First-principles data

crystal; system; method; remark; result
am-Ga2O3; "Ga atom (bonded to 5 O; 2.67 Å from the defect) at interstitial H (charge +1; as a hydroxyl; nearest metals Ga at 2.4 Å, Ga at 2.4 Å, Ga at 2.6 Å, Ga at 2.7 Å and Ga at 3.4 Å)"; HSE06 on r²SCAN geometries; "such values missed their lab check; a learned potential made the glass"; gallium-71 quadrupolar coupling C_Q -13.9 MHz
a-InGaZnO (In:Ga:Zn = 2:3:1); "Ga atom (bonded to 5 O; to 4 O without the defect; 3.67 Å from the defect) at interstitial H (charge -1; as H on metal; nearest metals Zn at 1.6 Å, Ga at 1.7 Å, Ga at 3.2 Å, Ga at 3.5 Å and Zn at 3.6 Å)"; LAK on r²SCAN geometries; "such values missed their lab check; a learned potential made the glass; usually not the lowest form at this charge"; gallium-71 quadrupolar coupling C_Q -10.5 MHz
amorphous In-Ga oxide (In:Ga = 1:2); Ga atom (bonded to 5 O at 1.91 to 2.13 Å), defect-free, quenched sample 7; LAK on r²SCAN geometries; "such values missed their lab check; a learned potential made the glass; the sign means little, as η is near 1"; gallium-71 quadrupolar coupling C_Q 16.1 MHz
amorphous Ga-Zn mixed oxide with a molar Ga-to-Zn ratio of 2:1; "Ga atom (bonded to 4 O; 2.46 Å from the defect) at interstitial H (charge +1; as a hydroxyl; nearest metals Ga at 2.4 Å, Ga at 2.5 Å, Zn at 2.5 Å, Ga at 2.6 Å and Ga at 3.4 Å)"; LAK on r²SCAN geometries; "such values missed their lab check; a learned potential made the glass; includes a lasting rearrangement of the glass"; gallium-71 quadrupolar coupling C_Q 8.2 MHz
amorphous In-Ga mixed oxide with a molar In-to-Ga ratio of 1:5; Ga atom (bonded to 5 O at 1.87 to 2.08 Å), quenched structure 5, no defects; LAK on r²SCAN geometries; "such values missed their lab check; a learned potential made the glass; the sign means little, as η is near 1"; gallium-71 quadrupolar coupling C_Q 5.3 MHz
amorphous Ga-Zn mixed oxide with a molar Ga-to-Zn ratio of 5:1; "Ga atom (bonded to 4 O; to 5 O without the defect; 2.86 Å from the defect) at interstitial H (charge +1; as a hydroxyl; nearest metals Ga at 2.4 Å, Ga at 2.4 Å, Ga at 2.4 Å, Ga at 2.5 Å and Ga at 2.9 Å)"; r2SCAN meta-GGA; "such values missed their lab check; a learned potential made the glass"; "gallium-71 quadrupolar coupling C_Q -7.1 MHz; EFG asymmetry parameter η 0.46"
amorphous Ga-Zn mixed oxide with a molar Ga-to-Zn ratio of 1:1; "Ga atom (bonded to 4 O; 3.39 Å from the defect) at an O vacancy holding two H (charge +2; as one H on metal and a hydroxyl; the missing O was bonded to 2 Ga and 1 Zn; nearest metals Ga at 1.8 Å, Zn at 2.2 Å, Ga at 2.9 Å, Zn at 3.1 Å and Ga at 3.2 Å)"; LAK on r²SCAN geometries; "such values missed their lab check; a learned potential made the glass"; gallium-71 quadrupolar coupling C_Q -19.1 MHz
amorphous In-Ga-Zn oxide (In:Ga:Zn = 1:4:1); Ga atom (bonded to 5 O at 1.91 to 2.04 Å), defect-free, quenched sample 5; r²SCAN with semicore states; "such values missed their lab check; a learned potential made the glass"; gallium-71 quadrupolar coupling C_Q -12.6 MHz
a-InGaZnO (In:Ga:Zn = 3:2:1); Ga atom (bonded to 4 O at 1.87 to 1.93 Å), quenched structure 4, no defects; LAK on r²SCAN geometries; "such values missed their lab check; a learned potential made the glass"; gallium-71 quadrupolar coupling C_Q 12.1 MHz